DFT results

formula & method & remark & 0 K thermochemical threshold energy [eV] \\
\hline
gas-phase dissociative electron attachment e⁻ + InMe(OiPr) → In(OiPr) + CH3⁻ & CCSD(T)//ωB97X-D3(BJ) & not checked against measurements & 0.54 \\
the gas-phase dissociative ionization e⁻ + SiF2(OH)2 → SiF2(OH)⁺ + OH + 2 e⁻ & CCSD(T)//ωB97X-D3(BJ) & not checked against measurements & 14.18 \\
the gas-phase dissociative ionization e⁻ + BH2(OH2) → BH(OH2)⁺ + H + 2 e⁻ & ωB97M-V//ωB97X-D3(BJ) & not checked against measurements; the neutral has a lower form & 10.39 \\
the gas-phase dissociative electron attachment e⁻ + ZrCl4(C2H4) → ZrCl4⁻ + C2H4 & ωB97M-V//ωB97X-D3(BJ) & not checked against measurements & -1.47 \\
gas-phase dissociative electron attachment e⁻ + GaH(OMe)2 → GaH(OMe) + OCH3⁻ & B2GP-PLYP-D3(BJ)//ωB97X-D3(BJ) & not checked against measurements & 2.42 \\
the gas-phase dissociative ionization e⁻ + SbMe2(iPr) → SbMe2⁺ + iPr + 2 e⁻ & ωB97M-V//ωB97X-D3(BJ) & not checked against measurements & 9.70 \\
gas-phase EI fragmentation pathway NbCl5 + e⁻ → NbCl4 + Cl⁺ + 2e⁻ & CCSD(T)//ωB97X-D3(BJ) & not checked against measurements & 15.78 \\
the gas-phase ion-pair formation e⁻ + OsOF3 → OsOF2⁺ + F⁻ + e⁻ & PBE0-D3(BJ)//ωB97X-D3(BJ) & not checked against measurements & 10.16 \\
reaction ScS(g) + e⁻ → Sc⁺(g) + S⁻(g) + e⁻ & ωB97M-V//ωB97X-D3(BJ) & not checked against measurements; unsure, as CCSD(T) disagrees & 8.91 \\
the gas-phase dissociative ionization e⁻ + Mo(C6H6)(CO) → Mo(CO)⁺ + C6H6 + 2 e⁻ & B2GP-PLYP-D3(BJ)//ωB97X-D3(BJ) & not checked against measurements & 9.48 \\
gas-phase dissociative electron attachment e⁻ + SnCl4(SMe2) → SnCl3(SMe2)⁻ (as loosely held pieces) + Cl & r2SCAN-D4//ωB97X-D3(BJ) & not checked against measurements & -0.29 \\
gas-phase EI fragmentation WFCl + e⁻ → [WF]⁺ + Cl + 2e⁻ & ωB97M-V//ωB97X-D3(BJ) & not checked against measurements; a ground state's spin is unsure & 13.03 \\